Formula  Case  Functional  Remark  Bader charge on Ga at the site of attack [e]  Bader charge on the leaving O atom [e]  Bader effective charge of the O atom originating from the molecule [e]  Bader charge on the transferred H atom [e]
glassy InGaZnO$_4$  reaction Ga-O + CH3OH → Ga-OCH3 + H-O of one molecule with one Ga-O bond, at one 1.84 Å bond picked for a low transition state, with the attacked Ga bonded to 4 O, and the leaving O to 3 Ga at angles of 114° and 152° to the bond, with the molecule beside it, before it reacts  r²SCAN+rVV10  a learned potential made the glass  1.89  -1.32  -1.25  0.66